According to DFT (LDA), a (010)-oriented NbCoB₂ surface in Pnma, orthorhombic (6.3 Å film) has a workfunction of 4.62 eV.
At the HSE03 level, a (101̄0)-oriented Ti₄Ru surface in R3̄m, rhombohedral (6.4 Å film) shows a workfunction of 3.44 eV.
According to hybrid DFT (HSE06), the (10-10) surface of Ca4RhAg3 in R-3m (7.3 Å film) has a workfunction of 2.87 eV.
According to v2-sregTM, the (101) surface of Ni3CuAl2 in P4/mmm (8.2 Å film) has a workfunction of 4.30 eV.
According to DFT (r2SCAN), a (100)-oriented Pt₄Cu₃Sn surface in I4/mmm, tetragonal (6.0 Å film) has a workfunction of 4.93 eV.
According to DFT (r2SCAN), the (110) surface of Ti2CrZn in P4/mmm (10.8 Å film) has a workfunction of 4.47 eV.
According to DFT (r2SCAN), a (112̄0)-oriented BaZnGa surface in P6₃/mmc, hexagonal (10.9 Å film) has a workfunction of 2.82 eV.
According to DFT (LDA), a (101)-oriented CaNi₄Sb₂ surface in I4/mcm, tetragonal (13.5 Å film) has a workfunction of 4.06 eV.
At the r²SCAN+SOC level, a (110)-oriented WMo₃ surface in Fm3̄m, cubic (6.7 Å film) shows a workfunction of 4.69 eV.
At the DFT (r2SCAN) level, the (001) surface of Ba2Mg2ScBi4 in C2/m (7.2 Å film) shows a workfunction of 2.89 eV.
According to MS-PBEl, a (110)-oriented RuFeAl₂ surface in Fm3̄m, cubic (8.3 Å film) has a workfunction of 4.68 eV.
At the DFT (r2SCAN) level, the (100) surface of IrRh2Zn in I-4m2 (7.6 Å film) shows a workfunction of 4.95 eV.
According to DFT (r2SCAN), a (112̄0)-oriented SrCa₂Zn₂Si₂ surface in R3̄m, rhombohedral (4.2 Å film) has a workfunction of 2.92 eV.
At the DFT (r2SCAN) level, a (110)-oriented AmP surface in Fm3̄m, cubic (8.0 Å film) shows a workfunction of 3.36 eV.
At the DFT-PBEsol level, a (001)-oriented Ba₂VS₄ surface in I4/mmm, tetragonal (15.6 Å film) shows a workfunction of 3.70 eV.
According to DFT (r2SCAN), a slab cut parallel to the (101̄0) plane of Sc₃RhNi₂Sn₃ (about 13 Å thick (on the ordered crystal's own axes), with Y for the outermost Sc) has a workfunction of 3.37 eV.
According to DFT (LDA), a (110)-oriented ScAgZn₂ surface in Fm3̄m, cubic (4.5 Å film) has a workfunction of 4.35 eV.
At the DFT-PBEsol level, a (101)-oriented TmZnSn₂ surface in P4/nmm, tetragonal (4.0 Å film) shows a workfunction of 3.80 eV.
At the MVS level, the (100) surface of MgLaPd2Al in P4/nmm (10.7 Å film) shows a workfunction of 3.46 eV.
At the DFT (r2SCAN) level, the (100) surface of GdScGe in I4/mmm (8.4 Å film) shows a workfunction of 3.44 eV.
According to DFT (LDA), the (110) surface of VP in I41md (13.3 Å film) has a workfunction of 4.51 eV.
According to MGGAC, a (112̄0)-oriented HfTiV₂N₄ surface in R3m, rhombohedral (4.5 Å film) has a workfunction of 3.47 eV.
At the DFT-PBEsol level, a (100)-oriented ScZrTe surface in P4/nmm, tetragonal (12.2 Å film) shows a workfunction of 3.49 eV.
According to DFT (r2SCAN), the (100) surface of LaRu2Si2N in I4/mmm (6.1 Å film) has a workfunction of 4.23 eV.